Simulation summary

r2SCAN gives BCaCuO4 (Pmma) (remark: the magnetic order is undecided) a largest atomic magnetic moment of 0.27 μ_B, a saturation magnetisation μ_0M_s of 0.06 T, a spin polarization ratio at the Fermi energy (absolute value) of 52 % and a magnetic energy difference ΔE = E_other − EFM (lowest-energy other order) of 0.0 meV per magnetic atom.

r2SCAN gives C9Mo2Ta3Zr6 (C2/m) a mass density of 8.89 g/cm³, a decomposition energy ΔEd (compound minus competing phases) of 96 meV per atom, a crystal binding energy relative to isolated atoms of 7.63 eV atom⁻¹ and a Fermi-level density of states of 0.28 per eV per atom.

HSE06 predicts that wolframite-type InO4V (P2/c) has a calculated band gap of 3.04 eV.

PBE gives B2ErNi (Pnma) a B0 of 154 GPa.

r2SCAN gives As6Mn2Ni4Sr3 (I4/mmm) a volume of 19.5 Å³ per atom.

r²SCAN+rVV10 predicts that GaCrSe3 (R3m) has a calculated band gap of 1.04 eV.

r²SCAN+rVV10 predicts that ReO3Cl (Pmn21) has an E_form of -1.43 eV atom⁻¹.

r²SCAN+U predicts that AuCoO2 (R-3m) (spin polarization neglected) has a volume of 11.0 Å³ per atom.

PBE predicts that O6Pb3W (Cmc2_1) has a volume of 20.6 Å³ per atom.

r2SCAN gives SnY (I4_1/amd) a mass density of 6.25 g/cm³, a decomposition energy ΔEd (compound minus competing phases) of 17 meV per atom, a crystal binding energy relative to isolated atoms of 4.53 eV atom⁻¹ and a Fermi-level density of states of 0.76 per eV per atom.

r²SCAN+rVV10 predicts that NbTcO4Cl4 (Amm2) has an E_form of -1.58 eV atom⁻¹.

PBE predicts that Sc3Zr (P6_3/mmc) has a volume of 24.1 Å³ per atom.

r²SCAN+rVV10 gives VBr2 (P-3m1) a largest atomic magnetic moment of 2.52 μ_B, a saturation magnetisation μ_0M_s of 0.00 T and a magnetic energy difference ΔE = E_other − EFM (lowest-energy other order) of -35 meV per magnetic atom.

PBE predicts that KNiCrF6 (P42/mmc) has a largest atomic magnetic moment of 2.44 μ_B, a saturation magnetisation μ_0M_s of 0.47 T and a magnetic energy difference ΔE = E_other − EFM (lowest-energy other order) of 8.5 meV per magnetic atom.

r2SCAN gives BaCdMg2Pb2 (Amm2) an E_form of -0.37 eV atom⁻¹.

r²SCAN+rVV10 gives rhombohedral K2Sn2O3 (R-3m) a mass density of 4.16 g/cm³, a decomposition energy ΔEd (compound minus competing phases) of 8 meV per atom and a crystal binding energy relative to isolated atoms of 4.10 eV atom⁻¹. Experiment gives it a density of 3.98 g/cm³ (rhombohedral).

r²SCAN+U predicts that CoF6Tl (Fm-3m) has a net magnetic moment μ of 0.00 Bohr magnetons per atom.

r2SCAN gives K2PdTe (Cmcm) a net magnetic moment μ of 0.00 Bohr magnetons per atom.

r²SCAN+U gives NiMn2MoO6 (R3) a volume of 11.0 Å³ per atom.

r²SCAN+U gives Li2O4SiZn (I-4) an E_form of -2.56 eV atom⁻¹.

r2SCAN predicts that Ba3Be2O9Si2 (C2) has a net magnetic moment μ of 0.00 Bohr magnetons per atom.

HSE06 gives As2Ge2Te5 (P-3m1) a calculated band gap of 0.00 eV.

PBEsol+U+V predicts that AlCrMgO4 spinel (Imma) (element: Cr) has a mean Hubbard parameter U from linear-response calculations of 6.22 eV, a metal–ligand Hubbard ⟨V⟩ (LR) of 0.88 eV and a d character of the VBM (PBEsol+U+V) of 15 %.

r2SCAN gives NaLiBa2F6 (P21/c) a net magnetic moment μ of 0.00 Bohr magnetons per atom.